Calculated properties

| compound | space group | theory | result |
|---|---|---|---|
| rubidium carnallite (RbMgCl3·6H2O) | - | r2SCAN meta-GGA | enthalpy of formation -1.34 eV/atom |
| Ti3PtC | R-3c, No. 167 | r2SCAN meta-GGA | plasma frequency ωp 2.67 eV; √⟨v_F²⟩ 3.60 ×10⁵ m/s; ρ0λ product 25.2 ×10⁻¹⁶ Ω m²; minimum plasma frequency 2.39 eV; Drude plasma energy (maximum over directions) 2.81 eV; ρλ along the most favorable axis 23.3 ×10⁻¹⁶ Ω m² |
| ZrAu | P4/nmm, No. 129 | r2SCAN meta-GGA | ρλ figure of merit along the worst transport axis 18.7 ×10⁻¹⁶ Ω m² |
| La6CO5 | C2/m | r2SCAN meta-GGA | plasma frequency ωp 4.88 eV; √⟨v_F²⟩ 6.85 ×10⁵ m/s; ρ0λ product 14.8 ×10⁻¹⁶ Ω m²; minimum plasma frequency 4.69 eV; Drude plasma energy (maximum over directions) 5.04 eV; ρλ along the most favorable axis 13.9 ×10⁻¹⁶ Ω m² |